Simulation summary

With HSE06 on r2SCAN geometries, we obtain for an O atom (bonded to 3 In and 1 Zn; 3.05 Å from the defect) at interstitial H (charge +1; as a hydroxyl; nearest metals In at 2.6 Å, In at 2.7 Å, Zn at 2.8 Å, Zn at 3.0 Å and In at 3.1 Å) in low-density non-crystalline InGaZnO4 (mass density 5.53 g/cm³) (remark: such values missed their lab check; a learned potential made the glass) an electric quadrupole coupling constant C_Q of the O-17 nucleus of -2.22 MHz.
Calculations on an unsupported 6-cation-layer HfO2 (010) slab cleaved from the monoclinic P21/c phase (double-sided H2O adsorption, 2 per side per 26 Å² cell) with r2SCAN on r2SCAN+rVV10 geometries (remark: the same calculation in r2SCAN+rVV10 missed its lab check) yield a surface energy γ (mean of both faces, relative to the crystal and free H2O at 0 K) of -0.22 J/m2 and an average adsorption energy E_ads per H2O molecule, referenced to the clean slab (negative if favourable) of -1.466 eV.
Calculations on Si–H bond oxidation by peracetic acid (PAA) in water for the SiH(GeH3)F-H cluster model of SiGe (3 more waters included explicitly, 1 mol dm⁻³ etchant, oxidation proceeds stepwise) with ωB97M-V/C-PCM//B3LYP-D4 (remark: this method missed its lab check; the change with temperature is unreliable) yield a log₁₀(k_TST/s⁻¹) per bond (80 °C, [etchant] = 1 M) of -2.9.
Calculations on the gas-phase reaction HfBr4 → HfBr3 + Br with PBE0-D3(BJ) (remark: not checked against measurements) yield a bond dissociation enthalpy at 298 K of 430.9 kJ/mol and a reaction entropy at 298 K and 1 bar of 148 J/(mol K).